{"formula": "amorphous InGaZnO4 (cooled at 3 K/ps)", "case": "O atom (bonded to 2 In and 1 Zn; 2.50 Å from the defect) at an O vacancy (charge 0; the missing O was bonded to 2 In, 1 Ga and 1 Zn; nearest metals Ga at 1.5 Å, Zn at 1.8 Å, In at 2.0 Å, In at 2.5 Å and Zn at 3.3 Å)", "xc": "DFT-r2SCAN", "remark": "such values missed their lab check; a learned potential made the glass", "C_Q(¹⁷O) [MHz]": 5.85, "EFG asymmetry parameter η": 0.35}
{"formula": "In-Ga-Zn oxide (amorphous, 1:1:2 metal atomic ratio)", "case": "O atom (neighbours Zn at 1.83 Å (which has 3 O), Zn at 1.92 Å (4 O), In at 2.10 Å (4 O); 3.96 Å from the defect) at an O vacancy holding one H (charge -1; as H on metal; the missing O was bonded to 3 In and 1 Zn; nearest metals Zn at 1.9 Å, In at 2.2 Å, In at 2.6 Å, In at 3.1 Å and Zn at 3.7 Å)", "xc": "LAK on r²SCAN geometries", "remark": "such values missed their lab check; a learned potential made the glass; metals trap two of the electrons, and in HSE06 such forms are almost never as stable as charge +1; includes a lasting rearrangement of the glass", "C_Q(¹⁷O) [MHz]": 3.77, "EFG asymmetry parameter η": 0.28}
{"formula": "amorphous oxide of Ga and Zn in the atomic ratio 1:2", "case": "O atom (bonded to 4 Zn; 3.94 Å from the defect) at an O vacancy holding one H (charge -1; as H on metal; the missing O was bonded to 2 Ga and 1 Zn; nearest metals Zn at 1.6 Å, Ga at 1.8 Å, Zn at 3.0 Å, Ga at 3.2 Å and Zn at 3.3 Å)", "xc": "DFT-r2SCAN", "remark": "such values missed their lab check; a learned potential made the glass; metals trap two of the electrons, and in HSE06 such forms are almost never as stable as charge +1", "C_Q(¹⁷O) [MHz]": -2.24, "EFG asymmetry parameter η": 0.86}
{"formula": "In-Ga-Zn oxide (amorphous, 5:1:3 metal atomic ratio)", "case": "O atom (of a hydroxyl; neighbours In at 2.24 Å (which has 6 O), In at 2.31 Å (5 O), In at 2.33 Å (6 O); H at 0.982 Å; 0.98 Å from the defect) at interstitial H (charge -1; as a hydroxyl; nearest metals In at 2.4 Å, In at 2.6 Å, In at 2.6 Å, Ga at 2.7 Å and In at 3.0 Å)", "xc": "DFT-r2SCAN", "remark": "such values missed their lab check; a learned potential made the glass; the structure isn't a minimum in HSE06; it may ionize in a larger cell; metals trap two of the electrons, and in HSE06 such forms are almost never as stable as charge +1", "C_Q(¹⁷O) [MHz]": -4.98, "EFG asymmetry parameter η": 0.40}
{"formula": "amorphous In-Ga-Zn oxide (In:Ga:Zn = 2:1:1)", "case": "O atom (bonded to 1 In, 1 Ga and 1 Zn; 2.80 Å from the defect) at an O vacancy holding one H (charge +1; as H on metal; the missing O was bonded to 3 In and 1 Ga; nearest metals In at 2.0 Å, Ga at 2.0 Å, In at 2.7 Å, In at 3.3 Å and Ga at 3.6 Å)", "xc": "LAK on r²SCAN geometries", "remark": "such values missed their lab check; a learned potential made the glass", "C_Q(¹⁷O) [MHz]": 4.23}
{"formula": "amorphous In-Ga-Zn oxide (In:Ga:Zn = 2:2:1)", "case": "O atom (bonded to 2 In and 1 Ga; 2.90 Å from the defect) at interstitial H (charge -1; as H on metal; nearest metals In at 1.7 Å, Ga at 2.5 Å, Ga at 2.6 Å, Ga at 3.3 Å and Ga at 3.3 Å)", "xc": "LAK on r²SCAN geometries", "remark": "such values missed their lab check; a learned potential made the glass; the structure isn't a minimum in HSE06; usually not the lowest form at this charge", "C_Q(¹⁷O) [MHz]": 4.80}
{"formula": "In-Ga-Zn oxide (amorphous, 1:3:6 metal atomic ratio)", "case": "O atom (bonded to 4 Zn; 3.40 Å from the defect) at interstitial H (charge -1; as H on metal; nearest metals Zn at 1.7 Å, In at 1.8 Å, In at 2.7 Å, Zn at 3.3 Å and In at 3.4 Å)", "xc": "LAK on r²SCAN geometries", "remark": "such values missed their lab check; a learned potential made the glass; usually not the lowest form at this charge", "C_Q(¹⁷O) [MHz]": -1.68}
{"formula": "amorphous oxide of In and Ga in the atomic ratio 1:1", "case": "O atom (bonded to 1 In and 2 Ga; 2.51 Å from the defect) (the higher in coupling of 2 such) at interstitial H (charge -1; as H on metal; nearest metals Ga at 1.6 Å, In at 1.9 Å, Ga at 2.7 Å, In at 2.9 Å and Ga at 3.0 Å)", "xc": "HSE06 on r²SCAN geometries", "remark": "such values missed their lab check; a learned potential made the glass; usually not the lowest form at this charge", "C_Q(¹⁷O) [MHz]": 5.65}
{"formula": "In-Ga-Zn oxide (amorphous, 1:3:2 metal atomic ratio)", "case": "O atom (bonded to 1 In and 3 Zn at 1.94 to 2.17 Å), undefected host, quenched structure no. 1", "xc": "LAK on r²SCAN geometries", "remark": "such values missed their lab check; a learned potential made the glass", "C_Q(¹⁷O) [MHz]": 1.40}
{"formula": "In-Ga-Zn oxide (amorphous, 4:2:3 metal atomic ratio)", "case": "O atom (bonded to 4 In; 3.95 Å from the defect) at an O vacancy holding one H (charge +1; as H on metal; the missing O was bonded to 1 In, 1 Ga and 2 Zn; nearest metals Ga at 1.7 Å, Zn at 2.1 Å, In at 2.5 Å, Zn at 2.8 Å and Zn at 3.5 Å)", "xc": "HSE06 on r²SCAN geometries", "remark": "such values missed their lab check; a learned potential made the glass", "C_Q(¹⁷O) [MHz]": 2.46}
{"formula": "amorphous oxide of In and Ga in the atomic ratio 3:1", "case": "O atom (bonded to 2 In and 1 Ga; 3.41 Å from the defect) at interstitial H (charge -1; as H on metal; nearest metals Ga at 1.5 Å, Ga at 3.0 Å, In at 3.0 Å, Ga at 3.1 Å and Ga at 3.2 Å)", "xc": "DFT-r2SCAN", "remark": "such values missed their lab check; a learned potential made the glass; usually not the lowest form at this charge; the sign means little, as η is near 1", "C_Q(¹⁷O) [MHz]": 1.20, "EFG asymmetry parameter η": 0.93}
{"formula": "In-Ga-Zn oxide (amorphous, 5:1:6 metal atomic ratio)", "case": "O atom (bonded to 3 In and 1 Zn; 2.44 Å from the defect) at an O vacancy holding two H (charge 0; as two H on metals; the missing O was bonded to 1 In and 3 Zn; nearest metals Zn at 1.9 Å, Zn at 1.9 Å, In at 2.1 Å, Zn at 2.2 Å and In at 3.6 Å)", "xc": "HSE06 on r²SCAN geometries", "remark": "such values missed their lab check; a learned potential made the glass", "C_Q(¹⁷O) [MHz]": 3.03}
{"formula": "In-Ga-Zn oxide (amorphous, 3:1:1 metal atomic ratio)", "case": "O atom (bonded to 2 In and 1 Ga; 3.55 Å from the defect) at an O vacancy holding one H (charge -1; as H on metal; the missing O was bonded to 2 In and 2 Zn; nearest metals Ga at 1.6 Å, In at 1.6 Å, Zn at 2.1 Å, Ga at 3.2 Å and Zn at 3.4 Å)", "xc": "HSE06 on r²SCAN geometries", "remark": "such values missed their lab check; a learned potential made the glass; it may ionize in a larger cell; metals trap two of the electrons, and in HSE06 such forms are almost never as stable as charge +1", "C_Q(¹⁷O) [MHz]": 5.56}
{"formula": "glassy Ga2O3", "case": "O atom (bonded to 4 Ga; 2.29 Å from the defect) at interstitial H (charge -1; as a hydroxyl; nearest metals Ga at 2.4 Å, Ga at 2.5 Å, Ga at 2.5 Å, Ga at 2.6 Å and Ga at 2.9 Å)", "xc": "DFT-r2SCAN", "remark": "such values missed their lab check; a learned potential made the glass; metals trap two of the electrons, and in HSE06 such forms are almost never as stable as charge +1", "C_Q(¹⁷O) [MHz]": 4.49, "EFG asymmetry parameter η": 0.45}
{"formula": "In-Ga-Zn oxide (amorphous, 1:2:1 metal atomic ratio)", "case": "O atom (bonded to 1 In and 2 Ga at 1.84 to 2.18 Å), undefected host, quenched structure no. 2", "xc": "LAK on r²SCAN geometries", "remark": "such values missed their lab check; a learned potential made the glass", "C_Q(¹⁷O) [MHz]": 4.63}
{"formula": "In-Ga-Zn oxide (amorphous, 4:1:1 metal atomic ratio)", "case": "O atom (bonded to 3 In and 1 Ga; 2.54 Å from the defect) at an O vacancy holding one H (charge +1; as H on metal; the missing O was bonded to 2 In and 1 Ga; nearest metals In at 2.0 Å, In at 2.2 Å, Ga at 2.9 Å, In at 3.3 Å and In at 3.9 Å)", "xc": "LAK on r²SCAN geometries", "remark": "such values missed their lab check; a learned potential made the glass; includes a lasting rearrangement of the glass", "C_Q(¹⁷O) [MHz]": 2.07}